First-principles data

intermetallic YIn$_{4}$ (P2$_{1}$/m) | LDA (remark: doubtful: it includes the strain energy of another functional's geometry) | heat of formation -0.37 eV/atom
SnHgNa2SSe3 (Cm) | r²SCAN | heat of formation -0.74 eV/atom
intermetallic Mg$_{2}$YIn$_{3}$ (Cmmm) | SG4 | heat of formation -0.34 eV/atom
La$_{3}$Mn$_{2}$N$_{3}$P$_{2}$ (I4/mmm) | r²SCAN | heat of formation -1.32 eV/atom
intermetallic NbAu$_{4}$ (R$\bar{3}$m) | PET-OMat-S (machine-learned potential) | heat of formation -0.03 eV/atom
ZnGa$_{2}$AsPO$_{7}$ (R3) | HSE06 | heat of formation -1.61 eV/atom
MnRh2Cu6 (C2/m) | SevenNet-0 (machine-learned potential) | heat of formation 0.00 eV/atom
K$_{3}$GaH$_{2}$F$_{4}$ (C2/m) | HSE06 | heat of formation -2.02 eV/atom
K2LaSbTe3S (Pm) | AM05 (remark: doubtful: it includes the strain energy of another functional's geometry) | heat of formation -1.09 eV/atom
BiSbOS$_{2}$ (Cmc2$_{1}$) | r²SCAN | heat of formation -0.65 eV/atom
copper rhenium oxide CuReO$_{4}$ (I4$_{1}$cd) | HSE06 | heat of formation -1.30 eV/atom
intermetallic Ni$_{3}$Ga (I4/mmm) | RPA@PBEsol (remark: doubtful: it includes the strain energy of another functional's geometry) | heat of formation -0.28 eV/atom